Calculated properties

Q: What does HSE give for a substitutional S impurity complexed with a substitutional S impurity in Si?
A: The binding energy (isolated defects minus complex) for (S_Si–S_Si) (q = +2) formed from S_Si (q = +1) + S_Si (q = +1) is 2.35 eV, the binding energy (isolated defects minus complex) for (S_Si–S_Si) (q = +1) formed from S_Si (q = 0) + S_Si (q = +1) is 2.48 eV and the binding energy (isolated defects minus complex) for (S_Si–S_Si) (q = 0) formed from S_Si (q = 0) + S_Si (q = 0) is 2.36 eV.

Task: estimate the r²SCAN result for Si on Hf's site next to Ta on Hf's site in HfZrO4 (Pc) (an ordered alloy) (remark: some electrons of Si_Hf–Ta_Hf(-4) may be the host's own; Si_Hf–Ta_Hf(-4) may not be converged; some electrons of Si_Hf(-2) may be the host's own).
Answer: binding energy (isolated defects minus complex) for (Si_Hf–Ta_Hf) (q = -4) formed from Si_Hf (q = -2) + Ta_Hf (q = -2) -0.04 eV

Task: estimate the r²SCAN result for an interstitial F atom complexed with a Ge substitutional on Zr in baddeleyite (ZrO₂) (remark: Ge_Zr–F_i can rearrange into a lower defect; the host may rearrange around F_i(0); F_i can rearrange into a lower defect).
Answer: binding energy (isolated defects minus complex) for (Ge_Zr–Fᵢ) (q = 0) formed from Ge_Zr (q = 0) + Fᵢ (q = 0) 0.54 eV

Task: estimate the r²SCAN result for an interstitial H atom complexed with a C substitutional on O in monoclinic HfO₂.
Answer: binding energy (isolated defects minus complex) for (C_O–Hᵢ) (q = +3) formed from C_O (q = +2) + Hᵢ (q = +1) 0.93 eV, binding energy (isolated defects minus complex) for (C_O–Hᵢ) (q = +1) formed from C_O (q = 0) + Hᵢ (q = +1) 1.79 eV, binding energy (isolated defects minus complex) for (C_O–Hᵢ) (q = -1) formed from C_O (q = -2) + Hᵢ (q = +1) 1.90 eV and binding energy (isolated defects minus complex) for (C_O–Hᵢ) (q = -3) formed from C_O (q = -2) + Hᵢ (q = -1) -0.18 eV

Q: What does r²SCAN give for an O vacancy complexed with a B substitutional on Mg in MgO (remark: B_Mg–v_O can rearrange into a lower defect)?
A: The binding energy (isolated defects minus complex) for (B_Mg–V_O) (q = +3) formed from B_Mg (q = +1) + V_O (q = +2) is 0.46 eV, the binding energy (isolated defects minus complex) for (B_Mg–V_O) (q = +2) formed from B_Mg (q = +1) + V_O (q = +1) is 0.30 eV, the binding energy (isolated defects minus complex) for (B_Mg–V_O) (q = +1) formed from B_Mg (q = +1) + V_O (q = 0) is 0.42 eV, the binding energy (isolated defects minus complex) for (B_Mg–V_O) (q = 0) formed from B_Mg (q = 0) + V_O (q = 0) is 0.74 eV and the binding energy (isolated defects minus complex) for (B_Mg–V_O) (q = -1) formed from B_Mg (q = -1) + V_O (q = 0) is 1.29 eV.

Task: estimate the PBE0 result for a Si antisite on the Hf site complexed with an Al substitutional on Si in zircon-type HfSiO₄ (remark: Al_Si–Si_Hf can rearrange into a lower defect).
Answer: binding energy (isolated defects minus complex) for (Al_Si–Si_Hf) (q = 0) formed from Al_Si (q = 0) + Si_Hf (q = 0) 1.03 eV, binding energy (isolated defects minus complex) for (Al_Si–Si_Hf) (q = -1) formed from Al_Si (q = -1) + Si_Hf (q = 0) 0.69 eV, binding energy (isolated defects minus complex) for (Al_Si–Si_Hf) (q = -2) formed from Al_Si (q = -1) + Si_Hf (q = -1) 0.28 eV and binding energy (isolated defects minus complex) for (Al_Si–Si_Hf) (q = -3) formed from Al_Si (q = -1) + Si_Hf (q = -2) -0.27 eV

Q: What does r²SCAN give for a native N interstitial complexed with a P substitutional on N in GaN (remark: P_N–N_i(+3) has rearranged away from the named sites)?
A: The binding energy (isolated defects minus complex) for (P_N–Nᵢ) (q = +3) formed from P_N (q = +1) + Nᵢ (q = +2) is 2.18 eV.

Task: estimate the HSE result for a Si substitutional on Ga complexed with a C substitutional on O in beta-Ga₂O₃ (C2/m, monoclinic).
Answer: binding energy (isolated defects minus complex) for EF at the CBM 0.90 eV and binding energy (isolated defects minus complex) for neutral pair from neutral constituents 1.02 eV